{"compound": "CsK2Ag3As2", "space_group": "R-3m", "method": "DFT-HSE06", "calculated bandgap energy [eV]": 1.55}
{"compound": "CsHg3Bi", "space_group": "I4mm", "method": "r2SCAN+rVV10", "density [g cm⁻³]": 9.54, "ΔE vs. competing phases [meV/atom]": 28, "cohesive energy of the solid [eV/atom]": 1.34, "total DOS at the Fermi energy [per eV per atom]": 0.57}